Simulation summary

pristine (110) face of NiAl, ordered monolayer of the phosphonic acid C18H39O3P (R-PO(OH)2 → RPO3H* + ½ H2, R = octadecyl), 3.46 molecules per nm², 2 per cell
functional: rev-vdW-DF2
remark: not checked against measurements
per-molecule reaction energy ΔE_r (from the uncoated surface and gaseous reactant, ΔE_r < 0 favorable): -3.61 eV
area-normalised energy of reaction between the uncoated substrate and the vapour (negative when exothermic): -12.5 eV/nm²
φ (uncoated substrate): 4.93 eV

the reaction SiH2F2* → SiHF2* + H* on Si-terminated HfSi(210) (axes b < c < a)
functional: harmonic transition-state theory on rev-vdW-DF2
remark: this method missed its lab check on barriers
log₁₀ of the forward rate constant k_f (s⁻¹) at 200 °C: 11.0
log₁₀ of the forward rate constant k_f (s⁻¹) at 300 °C: 11.4
log₁₀ of the forward rate constant k_f (s⁻¹) at 400 °C: 11.7
log10 of the backward rate constant in site⁻¹ s⁻¹ at 300 °C and unit coverages: 13.0
log10 of the reaction probability per gas-surface collision at 300 °C: 0.0

monoclinic ZrO2, Cl_O-O_i, charge -2, spin 1/2, on the O site with 3 Zr at a mean 2.09 Å, about C1 symmetry, nucleus: Cl with 4 Zr at 2.46 to 2.79 Å and 6 O at 2.52 to 2.81 Å, part of the defect, 2.48 Å from the atom with the most spin
functional: DD-PBE0 on HSE06 geometries
eQV_zz/h for ³⁵Cl: 11.4 MHz
Voronoi spin population of the atom: 0.015 electrons

Si at the coherent Cu(111)–2 ML h-BN interface, substituting on the most open Cu site, one solute atom per 0.66 nm², matched at 1:1 surface cells, rotated by 0°, BN strained by 0.7% and 0.7%
functional: r2SCAN+rVV10
remark: not checked against measurements; an idealized interface, with no sites tried inside the BN
ΔE_seg (bulk Cu substitutional reference, negative = exothermic segregation): -0.41 eV

solid Pt(C9H12F6NO2)2 (C9H12F6NO2 has SMILES COCCN=C(C)CC([O-])(C(F)(F)F)C(F)(F)F), molecular crystal, space group P-1, 1 formula unit per primitive cell, hypothetical packing copied from the Pd analogue
functional: rev-vdW-DF2
remark: this method missed its lab check on differences between like compounds; probably too high, as the crystal has no thermal expansion or disorder
entropy change from crystal to vapour at 298 K and a pressure of 1 bar: 268 J/(mol K)

(101)-oriented alpha-cristobalite SiO2 with a silanol number of 4.9 OH/nm2 (all single silanols), reaction O-GaEt2* + H2O2 → O-GaEt(OOH)* + C2H6 (co-reactant's ligand exchange; following O-H* + GaEt3 → O-GaEt2* + C2H6; the grafted Ga is bonded to one O and one OH of the surface), 1.63 nm² cell
functional: HSE06-D3(BJ)//r2SCAN+rVV10 with a ωB97M-V cluster correction
remark: not checked against measurements
E(separated products) − E(separated reactants): -0.80 eV
reaction energy from isolated reactants to adsorbed products (before desorption): -0.85 eV
desorption energy of the gas-phase product: 0.04 eV

GaAs(110) (clean surface), etch step (*AsH)(*Br)2GaBr → the surface without it + GaBr3(g) (GaBr3 leaving; once the site has reacted with 3 HBr), 1.35 nm² cell
functional: HSE06-D3(BJ)//r2SCAN+rVV10
remark: its k-points omit Γ, so the gap may be too wide
computed electronic band gap of the thin slab prior to the step, with surface states included: 2.07 eV
slab HOMO energy vs. vacuum before the reaction step: -6.11 eV
LUMO level of the slab before the etch step (E_vac = 0): -4.04 eV
computed E_g (thin slab with surface states, after the step, any gaseous product desorbed): 2.06 eV
slab HOMO energy vs. vacuum after reaction, with any gas-phase product removed: -5.64 eV
lowest unoccupied energy level of the slab relative to vacuum after the reaction step and removal of any gaseous product: -3.58 eV

perovskite cell of 8 SrZrO3 units with 1 of its strontium atoms replaced by cadmium, stress-free, space group Pm, pseudocubic axes a ≤ b ≤ c, single domain at 0 K and fixed strain
functional: r2SCAN+rVV10 with PBEsol's Born charges and ε∞
remark: this method missed its lab check; the cell is polar, so this may be a frozen ferroelectric's response
mean static dielectric constant ε_0: 35.6
static dielectric constant along a: 36.7
zero-frequency dielectric constant for E ∥ b: 34.8
static dielectric constant along c: 35.3

amorphous InGaZnO_x (In/Ga/Zn molar ratio 2/1/2), O atom (neighbours Ga at 1.85 Å (which has 4 O), Ga at 1.85 Å (4 O), In at 2.31 Å (5 O); 2.44 Å from the defect) at an O vacancy (charge 0; the missing O was bonded to 2 In and 2 Ga; nearest metals In at 1.9 Å, Ga at 2.1 Å, Ga at 2.2 Å, In at 2.4 Å and Zn at 2.9 Å)
functional: r2SCAN with half a core hole
remark: such values missed their lab check; a learned potential made the glass; it may ionize in a larger cell
chemical shift of the O K absorption edge onset vs. the same atom with the defect absent: -0.29 eV
O K-edge XANES centroid shift (same atom, with defect minus without): -0.27 eV

periclase (MgO), Ni_Mg defect, charge +1, spin 1/2, about D4h symmetry, nucleus: O with 5 Mg at 2.09 to 2.11 Å and 1 Ni at 2.13 Å, 2.13 Å from the atom with the most spin, mean of 2 alike
functional: HSE
isotropic hyperfine parameter a for ¹⁷O: -47.2 MHz
uniaxial hyperfine constant b of the oxygen-17 nucleus (A∥ = a + 2b): -15.6 MHz
¹⁷O NQCC: -2.08 MHz
quadrupolar asymmetry parameter η_Q: 0.00
Voronoi spin population of the atom: 0.085 electrons
integrated s spin density inside the atomic PAW sphere: 0.006 electrons

amorphous InGaZnO_x (In/Ga/Zn molar ratio 1/4/1), O atom (bonded to 1 In, 2 Ga and 1 Zn; 2.57 Å from the defect) at an O vacancy holding one H (charge -1; as H on metal; the missing O was bonded to 3 Ga and 1 Zn; nearest metals Ga at 1.5 Å, Ga at 1.8 Å, Zn at 2.2 Å, Ga at 2.4 Å and Zn at 3.4 Å)
functional: r²SCAN
remark: such values missed their lab check; a learned potential made the glass; it may ionize in a larger cell; metals trap two of the electrons, and in HSE06 such forms are almost never as stable as charge +1
¹⁷O NMR quadrupolar coupling parameter C_Q: 3.02 MHz
η_Q: 0.58

Al2Sc [Fd-3m, no. 227], free-standing wire, 0.95 nm across and running along [110],, 21 atoms per repeat, as Al14Sc7
functional: r²SCAN
remark: magnetic here, unlike the bulk, perhaps spuriously; another spin state competes
highest atom-resolved magnetic moment: 0.50 μ_B
lowest signed atom-resolved magnetic moment (positive along the largest moment): -0.01 μ_B
net magnetic moment per 21-atom cell (sum of atomic moments): 3.04 μ_B

amorphous In-Ga-Zn oxide (In:Ga:Zn = 5:1:6), O atom (bonded to 1 In, 1 Ga and 2 Zn at 1.82 to 2.29 Å), defect-free, quenched sample 5
functional: HSE06 on r2SCAN geometries
remark: such values missed their lab check; a learned potential made the glass
¹⁷O NMR quadrupolar coupling parameter C_Q: -3.02 MHz

Si3N4 on (001)-oriented Si, N atom (bonded to 3 Si at 1.66 to 1.83 Å; 3.4 Å from the defect's centre; 2.5 Å into the amorphous Si3N4 from the interface) at an N vacancy (charge +1; 3.2 Å into the amorphous Si3N4 from the interface) in a stack
functional: r2SCAN ΔSCF on HSE06 geometries
remark: atoms' shifts narrowly missed their lab check; one small model of the interface
N 1s binding energy shift relative to the average inside the defect-free amorphous Si3N4: 0.67 eV

product complex of the gas-phase reaction Ru(cyclo[CHCHCHCHN])(EtCp) + Si(NH2)4 → Ru(cyclo[CHCHCHCHN])(NHSi(NH2)3) + EtCpH, singlet; second reactant: a molecular model of an amino group; surface modeled: silicon nitride; EtCpH: 1-ethylcyclopentadiene
functional: ωB97X-D3(BJ)
separation of the hydrogen and carbon atoms between which the reaction forms a bond: 1.10 Å
Mayer bond order of the H–C bond formed in the reaction: 0.89

a-InGaO (In:Ga = 1:1), O atom (neighbours Ga at 1.86 Å (which has 5 O), In at 2.07 Å (4 O), In at 2.16 Å (5 O); 2.78 Å from the defect) at an O vacancy (charge 0; the missing O was bonded to 3 In and 1 Ga; nearest metals Ga at 1.6 Å, In at 2.1 Å, In at 2.3 Å, In at 2.6 Å and In at 3.2 Å), 1 eV broadening, energy scale calibrated to ZnO's measured peak
functional: r2SCAN with a full core hole
remark: such values missed their lab check; a learned potential made the glass
E_onset (O K-edge, σ = 0.25 Mb): 531.53 eV
center of gravity of the O K-edge absorption from 528 to 548 eV: 538.45 eV
O K-edge XAS peak position (1st of 2 peaks): 533.9 eV
O K-edge absorption peak energy (2nd of 2 peaks): 538.5 eV